First-principles data

unsupported (001) nanosheet comprising 6 cationic layers of m-Hf₀.₅Zr₀.₅O₂ (P21/c), Hf and Zr on alternating planes, 2×1 lateral cell, bare faces, 1 Ba_Hf + 1 V_O in each 53 Å² cell, dopants in the outermost cation plane of the face that had the lower vacuum level prior to doping
functional: one-shot HSE06 on r²SCAN+rVV10 orbitals and geometries
remark: not checked against measurements; includes a lasting rearrangement of the host
solution energy per barium atom from rock-salt BaO, releasing monoclinic HfO₂: -1.680 eV per Ba